Calculated properties

crystal; symmetry; case; method; result
Sc4ON3; Cmmm; no spin; DFT-r2SCAN; formation energy per atom -2.51 eV per atom
triclinic Tm7ScTa8C16; P-1; -; DFT-r2SCAN; "shear modulus 178 GPa; tensile modulus 425 GPa"